First-principles data

clean W(110), reaction Ru(tmm)(CO)3 → C7H5O3Ru* + H* (by C-H scission; Ru(tmm)(CO)3 = tricarbonyl(trimethylenemethane)ruthenium) at a full inhibitor layer of pyridine (bound by pyridine → C5H4N* + ½ H2; 4.7 per nm²), simulation cell cross-section 1.48 nm² by r²SCAN+rVV10 (remark: the inhibitors move aside, over an unknown barrier) → Bader partial charge on the reacting C atom in the transition-state structure -0.57 e, Bader partial charge on the reacting H atom in the transition-state structure -0.10 e
otherwise H-covered (000-1) surface of 4H-SiC, reaction H2(g) + Cl* → H* + HCl(g) (exchange with a surface group; the two bonds swap partners) at a surface C atom, H on an adjacent C, 0.98 nm² surface cell by r²SCAN+rVV10 → q<sub>Bader</sub> of the reacting C atom at the TS -2.01 e, q<sub>Bader</sub> of the reacting Cl atom at the TS -0.67 e